First-principles data

compound & case & functional & remark & binding energy (positive if bound) relative to interstitial H 5.7 Å into the amorphous Si3N4 (Fermi level at the VBM of Al0.25Ga0.75N) [eV] \\
\hline
N vacancy with added H near the interface of Si3N4 on the polar faces of Al0.25Ga0.75N & Si3N4/Al0.25Ga0.75N interface #2 (N-polar, (000-1)), 1.4 Å on the amorphous Si3N4 side & r2SCAN & one site in one model; the passivant doesn't stay bonded at the defect; its depth differs with its charge; not checked against measurements & 1.25 \\